Simulation summary

formula	space group	case	theory	volume [Å³ per atom]
GdO2	Fm-3m	at 4 GPa	PBEsol	12.7
O3-type NaCoO₂	-	-	PET-OMat-S (machine-learned potential)	9.6
W7Mo	C2/m	-0.8% uniaxial strain along [010]	SevenNet-l3i5 (machine-learned potential)	16.1
SnC₃Si	No. 160	-	LDA	11.5